1. a free-standing (111) film of 5 cation layers cut from polar orthorhombic (Pca21) Hf0.5Zr0.5O2, polar axis c, Hf and Zr in alternate planes, with 1 × (OH⁻ added on the positive face and H⁺ added on the negative face) per 45 Å² cell: r²SCAN+rVV10 (remark: not checked against measurements) surface stress σ_s parallel to the 7.14 Å side of the cell (+ tensile, − compressive) 5.31 N/m, transverse surface stress (90° to the 7.14 Å cell axis, tensile > 0) 2.90 N/m, absolute shear surface stress along the 7.14 Å lattice vector 0.14 N/m